DFT results

Crystal & System & Method & Remark & Thermodynamic charge-state transition energy (0/-1) from the valence band top of Al0.25Ga0.75As [eV] & Energy from the 0/-1 defect transition level up to the Al0.25Ga0.75As CBM [eV] & Thermodynamic charge-state transition energy (-1/-2) from the valence band top of GaAs [eV] & Energy from the -1/-2 defect transition level up to the GaAs CBM [eV] & Thermodynamic charge-state transition energy (-1/-2) from the valence band top of Al0.25Ga0.75As [eV] & Energy from the -1/-2 defect transition level up to the Al0.25Ga0.75As CBM [eV] \\
\hline
Ga on the As sublattice near the interface of an Al0.25Ga0.75As film pseudomorphic to GaAs(001) & 0.9-Å depth into GaAs relative to interface 1, bonded to 4 Ga atoms & hybrid DFT (HSE06) & one site in one model; not converged with the cell's size; this method missed its lab check & 0.52 & 1.05 & 0.76 & 0.49 & 0.89 & 0.68 \\